Computed values

Calculations on WC-type molybdenum mononitride (-1.5% isotropic strain within the (0001) plane) with PBEsol yield a lowest zone-centre optic mode frequency (negative when imaginary) of 519.5 1/cm.